Compound	Symmetry	Case	Theory	Remark	Result
tetragonal WAs	#129	-	HSE06 hybrid DFT	-	density of states within about 0.2 eV of the Fermi level 0.358 states/eV per atom; mean Fermi velocity 8.250 10⁵ m/s
hexagonal Ti2VC2	#194	-	DFT (PBEsol)	-	density of states within about 0.2 eV of the Fermi level 0.485 states/eV per atom
WC	P4/nmm	+2.25% biaxial strain in the (100) plane	MS2	-	density of states within about 0.2 eV of the Fermi level 0.473 states/eV per atom; mean Fermi velocity 7.260 10⁵ m/s
SrAuO2	R-3m	-	DFT (PBEsol)	-	density of states within about 0.2 eV of the Fermi level 1.466 states/eV per atom; mean Fermi velocity 1.416 10⁵ m/s; shear modulus (Hill average) 14.40 GPa; Young's modulus (Hill average) 40.08 GPa; elastic constant C11 77.92 GPa; elastic constant C12 36.21 GPa
orthorhombic InAuPd	#74	-	DFT (PBEsol)	doubtful	density of states within about 0.2 eV of the Fermi level 0.258 states/eV per atom
monoclinic WSnS2Se2	#6	at p = 4 GPa	r2SCAN+SOC	-	density of states within about 0.2 eV of the Fermi level 0.235 states/eV per atom
Mn5Pd	Pmmm	-	DFT (PBEsol)	-	density of states within about 0.2 eV of the Fermi level 1.026 states/eV per atom
monoclinic InZnLi	#12	-	DFT (PBEsol)	-	density of states within about 0.2 eV of the Fermi level 0.226 states/eV per atom
hexagonal SnTi2P	#194	-	DFT (PBEsol)	-	density of states within about 0.2 eV of the Fermi level 0.793 states/eV per atom
tetragonal Ru4WMo5	#123	-	r2SCAN+SOC	-	density of states within about 0.2 eV of the Fermi level 1.222 states/eV per atom
orthorhombic NiLaMg2	#63	-	revTPSS	-	density of states within about 0.2 eV of the Fermi level 0.617 states/eV per atom
cubic Zn6NAsBi2	#225	-	DFT-LDA	-	density of states within about 0.2 eV of the Fermi level 0.461 states/eV per atom